Simulation summary

1. KFeMoF6 [Cm]: r²SCAN+U E_form -2.8 eV/atom
2. orthorhombic AlNiMn2 [Pmma, #51]: PBE E_form -0.2 eV/atom
3. tetragonal BiHfLiO [P4/nmm, #129]: HSE06 E_form -1.5 eV/atom
4. cubic Zn2IrSc [Fm-3m, #225]: PBE E_form -0.5 eV/atom
5. Na2CrMoS4 [P3m1]: r2SCAN E_form -1.1 eV/atom
6. Li2BaAs2 [I4/mmm]: r2SCAN E_form -1.0 eV/atom
7. trigonal Li7N2F [P-3m1, #164]: r2SCAN E_form -0.9 eV/atom
8. monoclinic AlFe8Mn3S16 [P2/m, #10]: r2SCAN E_form -0.7 eV/atom
9. tetragonal RbSiF5 [I-4, #82]: HSE06 E_form -3.2 eV/atom
10. orthorhombic RuMgSi [Pnma, #62]: r2SCAN E_form -0.5 eV/atom
11. monoclinic Cs4P2O7 [Cm, #8]: r2SCAN E_form -2.4 eV/atom
12. hexagonal Cd3KCs2P3 [P63/mcm, #193]: r2SCAN E_form -0.5 eV/atom